First-principles data

formula, space group, system, method, remark, ³¹P HFC Axx (principal value of smallest magnitude) [MHz], intermediate-magnitude principal value of the ³¹P hyperfine tensor [MHz], largest-magnitude principal value of the ³¹P hyperfine tensor [MHz]
zinc-blende InP, F-43m, "Mg on In's site next to P on In's site, charge 0, spin 1/2, about C1 symmetry, nucleus: P with 3 P at 2.23 to 2.27 Å, part of the defect, 2.64 Å from the atom with the most spin", HSE06 hybrid DFT, the isotropic part lacks core polarization, 2100, 2104, 2215